Computed values

According to r2SCAN+rVV10, a B atom (bonded to 3 C, and to O of the surface) of intact adsorbed BMe3 on bare α-Al2O3(0001) (coverage 0.73 per nm²) has a shortest bond length B-C of 1.61 Å, a longest bond length B-C of 1.72 Å, a bond length B-O (to the surface) of 1.67 Å and a height above the adsorbate-free surface's top heavy atom of 1.7 Å.